Simulation summary

triclinic C₁₀H₁₀Cl₂CdN₆O₂ (space group P-1, #2), +2.4% biaxial strain in the (001) plane, other dimensions held / rVV10 / energy relative to the unstrained cell: 1.507 meV/atom / mean in-plane stress, positive in tension: 0.883 GPa
trigonal CrTiNbN₃ (space group P3m1, #156), +1.5% biaxial strain in the (10-10) plane / PBEsol / net magnetic moment: 0.39 μB per atom
cubic UNi₅ (space group F-43m, #216), +2% biaxial strain in the (001) plane / PBEsol (remark: without LO-TO splitting) / highest zone-center phonon frequency: 401 cm⁻¹
tetragonal ordered Tl₂Cd₀.₅Hg₀.₅SiTe₄ (space group P-42m, #111) / r2SCAN / onset of strong absorption (10 per μm): 1.716 eV / reflectance at 589 nm: 35.94 % / refractive index at 589 nm: 3.869 / refractive index at 193 nm: 1.332 / extinction coefficient at 193 nm: 2.203